crystal & case & functional & remark & result \\
\hline
amorphous mixed oxide of indium, gallium and zinc in the atomic proportions 1:3:6 & In atom (bonded to 4 O; 2.79 Å from the defect) at interstitial H (charge +1; as a hydroxyl; nearest metals Zn at 2.5 Å, Ga at 2.7 Å, In at 2.8 Å, Zn at 3.0 Å and Zn at 3.1 Å) & LAK on r²SCAN geometries & such values missed their lab check, which had only other elements; a learned potential made the glass & C_Q(¹¹⁵In) -146 MHz \\
a-Ga$_2$O$_3$ & Ga atom (bonded to 5 O and 1 H; to 5 O without the defect; 2.15 Å from the defect) at interstitial H (charge -1; as H on metal; nearest metals Ga at 1.5 Å, Ga at 2.2 Å, Ga at 2.7 Å, Ga at 2.8 Å and Ga at 2.9 Å) & r²SCAN & not checked against measurements; a learned potential made the glass; usually not the lowest form at this charge; without the cell's charged background, about 0.2 eV higher per unit of positive charge; with the core hole its sign may differ & initial-state ΔBE(Ga 1s) vs. the Ga mean in the defect-free film 0.04 eV; ΔE$_B$(Ga 1s, initial state) with respect to the same site in the defect-free cell -0.02 eV \\
Si2Ga-coordinated O replacing an N dangling-bond atom near the Si$_3$N$_4$/Al$_{0.25}$Ga$_{0.75}$N interface on the polar faces of Al$_{0.25}$Ga$_{0.75}$N & 1.1 Å into amorphous Si$_3$N$_4$ from interface 1 (metal-polar Al$_{0.25}$Ga$_{0.75}$N(0001)/Si$_3$N$_4$) & HISS & one site in one model; shallow levels aren't counted & charge state stable throughout the band gap of Al$_{0.25}$Ga$_{0.75}$N 0.00 e \\
bare (0001) β-Si$_3$N$_4$ & surface Si atom (bonded to 3 N, and to C of the adsorbate; 0.2 Å below the adsorbate-free surface's top heavy atom; one of 2 alike) beside reacted AlMe2(OiPr) (split into Al (on N), 2 × CH3 (on Si) and C3H7O (on Si)), surface coverage 0.67 nm⁻² & r²SCAN on r²SCAN+rVV10 geometries & the surface is metastable, as it has a lower form; other products may be lower & Si Bader charge (ground state) 2.98 e; Bader charge on Si in the core-hole state, including the charge of the hole 2.61 e; max–min spread in initial-state Si 2p3/2 chemical shifts among like atoms 0.07 eV \\